First-principles data

a-In–Ga–Zn–O with cation ratio In:Ga:Zn = 5:1:3, O atom (bonded to 4 In; 3.82 Å from the defect) at interstitial H (charge -1; as a hydroxyl; nearest metals Zn at 2.3 Å, Zn at 2.6 Å, Zn at 2.6 Å, In at 2.7 Å and Ga at 3.0 Å) by HSE06 on r²SCAN geometries (remark: such values missed their lab check; a learned potential made the glass; it may ionize in a larger cell; metals trap two of the electrons, and in HSE06 such forms are almost never as stable as charge +1) -> C_Q(¹⁷O) -2.27 MHz
an isolated pair of neutral Si and Zr atoms, lowest electronic state found, spin-unrestricted by scalar-relativistic r²SCAN -> net number of unpaired electrons at 0.5 Å 2, net number of unpaired electrons at 0.6 Å 2, net number of unpaired electrons at 0.7 Å 2, net number of unpaired electrons at 0.8 Å 2, net number of unpaired electrons at 0.9 Å 2, net number of unpaired electrons at 1 Å 2
InCl$_{3}$ on C-type (bixbyite) In$_{2}$O$_{3}$(111) after fluorination to 10.1 F per square nanometre, molecularly adsorbed at 0.56 per nm² by rev-vdW-DF2//r²SCAN+rVV10 (remark: not checked against measurements; one of several forms of this termination; counts from the monomer, though the vapour can be largely dimers; a bond of the surface opens) -> electronic adsorption energy ΔE$_{ads}$, exothermic negative -1.88 eV
3C-silicon carbide, defect pair of boron at the silicon position and a carbon vacancy (BSi–VC), lowest-energy configuration for each charge state by r2SCAN (remark: not checked against measurements) -> ΔV$_{rel}$ (q = +1, E$_{F}$ = E$_{V}$) -6.5 Å³, V$_{rel}$ (q = +1, E$_{F}$ = CBM) -7.0 Å³, dΔE_f/dε for (001) in-plane biaxial strain (positive in tension), q = +1, ε$_{F}$ = 0 at the VBM 125 meV/%, dE_f/dε for uniaxial stress ∥ [110] (ε > 0 in tension, q = +1, E$_{F}$ = E$_{VBM}$, min. over orientations) 13 meV/%, formation energy change per unit tensile strain under [110] uniaxial stress, highest value over orientations, q = +1, E$_{F}$ at the valence band maximum 120 meV/%
baddeleyite-type hafnium oxide, lanthanum at the hafnium position (LaHf), charge +2, spin 3/2, about C1 symmetry, nucleus: O with 3 Hf at 2.09 to 2.24 Å and 1 O at 2.31 Å, 5.25 Å from the atom with the most spin by r²SCAN on HSE06 geometries (remark: a lower, rearranged state exists; in a test radical the isotropic part was over 25% off the all-electron value) -> ¹⁷O hyperfine coupling (A$_{xx}$ + A$_{yy}$ + A$_{zz}$)/3 -22.7 MHz, ¹⁷O dipolar hyperfine coupling T (A∥ = a$_{iso}$ + 2T) -20.9 MHz
molybdenum (Mo) (Im$\bar{3}$m, no. 229), phosphorus diffusing interstitially, PH$_{3}$/H$_{2}$ atmosphere at 1 bar per gas, treated as a dilute solid solution with no compound precipitation by RPBE + harmonic transition-state theory on rescaled r²SCAN geometries and vibrations (remark: not checked against measurements; the barrier differs much at the rougher settings that chose the path) -> log10 permeability in atoms/(m·s) at 100 °C -32.0, log10 permeability in atoms/(m·s) at 400 °C -7.8, log10 permeability in atoms/(m·s) at 800 °C 3.5
Si (Fd-3m), ordered alloy with C on 1 of 32 Si sites, neutral Si31C cell of symmetry I-43m, in tension along [111], other stresses relaxed by r2SCAN -> strain energy at 1% tensile strain 1.2 meV per atom, strain energy at 2.5% tensile strain 7.5 meV per atom, strain energy at 5% tensile strain 28.9 meV per atom, strain energy at 7.5% tensile strain 62.9 meV per atom, strain energy at 10% tensile strain 107.4 meV per atom, strain energy at 12.5% tensile strain 160.4 meV per atom
the reaction Cu(vtms)* → Cu* + vtms* on Al-terminated θ-CuAl2(001), vtms: vinyltrimethylsilane, SiC5H12 by rev-vdW-DF2 (remark: this method missed its lab check; the saddle has no imaginary mode on a rigid slab; the surface itself rearranges) -> energy barrier for the surface reaction from the adsorbed initial state 0.31 eV
polar orthorhombic (Pca21) HfO2 with Sn on 6.25% of the cation sites and uncompensated vacancies on 1.56% of the O sites, stress-free, one quasi-random Hf30Sn2O63 cell, single domain, axis 1 the long one and 3 along the polarization as counted from fluorite by PBEsol (remark: not checked against measurements) -> elastic tensor component C$_{11}$ 355 GPa, elastic tensor component C$_{22}$ 370 GPa, elastic tensor component C$_{33}$ 368 GPa, elastic tensor component C$_{23}$ 120 GPa, elastic tensor component C$_{13}$ 102 GPa, elastic tensor component C$_{12}$ 133 GPa
gaseous ZrOF2, name: difluorooxozirconium by PBE0-D3(BJ)//ωB97X-D3(BJ) (remark: not checked against measurements) -> vertical ionization potential 11.23 eV, adiabatic ionization energy (AIE) 10.38 eV, vertical EA 1.53 eV, adiabatic electron affinity 1.64 eV, anion vertical electron detachment energy (VEDE) 1.77 eV
isolated neutral Nb–Re atom pair, lowest electronic state found, unrestricted calculation by scalar-relativistic r²SCAN -> ⟨S²⟩ at 1.4 Å 0.24, ⟨S²⟩ at 1.5 Å 0.14, ⟨S²⟩ at 1.6 Å 0.00, ⟨S²⟩ at 1.8 Å 0.00, ⟨S²⟩ at 2 Å 1.18
gas-phase dissociative electron attachment e⁻ + iPr-amd → CH3CNCH(CH3)2 + NiPr⁻, parent molecule: the neutral radical of the N,N'-diisopropylacetamidinato ligand by r²SCAN-D4//ωB97X-D3(BJ) (remark: not checked against measurements) -> reaction threshold energy from thermochemistry at 0 K 3.04 eV
gaseous CaH⁺, singlet, cation of: calcium monohydride by ωB97X-D3(BJ) -> Ca–H distance 1.884 Å
CrB-type strontium monosilicide, relaxed using the r2SCAN functional, c the shortest axis and b the longest by HSE06 -> ballistic conductance per unit area across the (001) plane 0.204 ×10¹⁵ S/m², ballistic conductance per unit area across the (100) plane 0.141 ×10¹⁵ S/m², ballistic conductance per unit area across the (010) plane 0.0921 ×10¹⁵ S/m², ballistic conductance per unit area across the (110) plane 0.139 ×10¹⁵ S/m², ballistic conductance per unit area across the (101) plane 0.184 ×10¹⁵ S/m², ballistic conductance per unit area across the (011) plane 0.196 ×10¹⁵ S/m²
low-density amorphous InGaZnO$_{4}$ (4.75 g/cm³), O atom (bonded to 2 In and 1 Ga; 2.82 Å from the defect) at an O vacancy (charge 0; the missing O was bonded to 2 In and 1 Ga; nearest metals Ga at 1.4 Å, In at 1.7 Å, In at 2.3 Å, Ga at 3.3 Å and Zn at 3.8 Å) by r2SCAN (remark: such values missed their lab check; a learned potential made the glass) -> C_Q(¹⁷O) 5.20 MHz, quadrupolar asymmetry parameter η$_{Q}$ 0.23
wet-etch step in which aqueous HF and H$_{3}$O⁺ together break the Ge-O bond of the SiGe oxide model Ge(OH)$_{3}$-OSiH$_{3}$, explicit solvation by 3 extra waters, 1 molar etchant in preassociated form, associative channel by LC-ωPBE-D3(BJ)/SMD//B3LYP-D4 (remark: this method missed its lab check; in ωB97M-V/SMD it lies below a neighboring minimum, so is no barrier from that side) -> Gibbs free energy of the second transition state (H transfer) relative to the separated reactants at 25 °C 27.9 kJ/mol
MoC (P-6m2), interstitial H, most stable site, H next to 3 Mo and 6 C by r2SCAN (remark: rough, from a coarse k-mesh) -> defect relaxation volume 2.1 Å³
corundum (alumina), iron interstitial (Fe$_{i}$) by r²SCAN with HSE06 band edges (remark: a lower state may be missing; an unsure finite-size correction; such peaks were too low in GaN) -> free-to-bound emission peak (radiative electron capture, initial q = +3) 4.92 eV
gas-phase protolysis NiCp2 + CH3OH → Ni(CH3O)Cp + CpH by PW6B95-D3(BJ)//ωB97X-D3(BJ) (remark: the same calculation in ωB97M-V missed its lab check on transition metals' reaction enthalpies) -> reaction enthalpy ΔH$_{r}$ (298 K) 100.4 kJ/mol
amorphous indium zinc oxide with an atomic In:Zn ratio of 5:1, O atom (bonded to 3 In and 1 Zn; 3.17 Å from the defect) at an O vacancy holding one H (charge +1; as H on metal; the missing O was bonded to 4 In; nearest metals In at 2.0 Å, In at 2.2 Å, In at 2.8 Å, In at 3.0 Å and In at 3.6 Å) by r2SCAN (remark: such values missed their lab check; a learned potential made the glass; the sign means little, as η is near 1) -> C_Q(¹⁷O) 3.93 MHz, quadrupolar asymmetry parameter η$_{Q}$ 0.95
zinc-blende aluminum antimonide, phosphorus at the antimony position (PSb), charge q = 0, n$_{def}$ = 1×10²⁰ cm⁻³ by r²SCAN + T-matrix and Boltzmann transport (remark: this method missed its lab check) -> defect contribution to the mean phonon scattering rate at 0.5 THz 0.042 ns⁻¹, defect contribution to the mean phonon scattering rate at 1 THz 0.74 ns⁻¹, defect contribution to the mean phonon scattering rate at 1.5 THz 5.7 ns⁻¹, defect contribution to the mean phonon scattering rate at 2 THz 26 ns⁻¹, defect contribution to the mean phonon scattering rate at 3 THz 88 ns⁻¹
NaCl-type AlN with B substituting 16.7% of the cations, fully relaxed, single Al$_{40}$B$_{8}$N$_{48}$ SQS by LDA (remark: the same calculation in r2SCAN+rVV10 missed its lab check) -> energy relative to the wurtzite phase 318.8 meV per formula unit
gas-phase ion-pair formation e⁻ + SnMe2(NMe2) → SnMe2⁺ + NMe2⁻ + e⁻ by ωB97M-V//ωB97X-D3(BJ) (remark: not checked against measurements) -> reaction threshold energy from thermochemistry at 0 K 8.73 eV
isolated neutral N–Y atom pair, lowest-energy state found, with respect to the isolated atoms by scalar-relativistic Hartree-Fock (remark: not checked against measurements) -> pair potential V(r) at r = 0.45 Å 798.1 eV, pair potential V(r) at r = 0.5 Å 594.6 eV, pair potential V(r) at r = 0.6 Å 348.0 eV, pair potential V(r) at r = 0.7 Å 207.1 eV, pair potential V(r) at r = 0.8 Å 122.2 eV, pair potential V(r) at r = 0.9 Å 71.24 eV